Computed values

An N atom (bonded to 3 Ga at 1.84 to 1.85 Å; 0.9 Å into the GaN from the interface at the N face (000-1) of GaN) in a stack of Si3N4/GaN (polar faces) was studied in r²SCAN ΔSCF on HSE06 geometries (remark: atoms' shifts narrowly missed their lab check; one small model of the interface), where its ΔBE(N 1s) vs. the GaN interior mean equals -1.09 eV.

Within HSE06 ΔSCF on r²SCAN+rVV10 geometries, an N atom (bonded to H, and to O and 2 Al of the surface) of intact adsorbed NH on am-Al2O3 with a surface OH concentration of 7.2 per nm² (coverage 0.90 per nm²) (remark: not checked against measurements; one small patch, and a learned potential made the glass; the surface is metastable, as it has a lower form; at best metastable, as a reacted form is lower; a bond of the surface opens) is found to have a N 1s XPS peak shift in binding energy, referenced to N with 3 bonded H neighbours in NH3 vapour of -0.72 eV.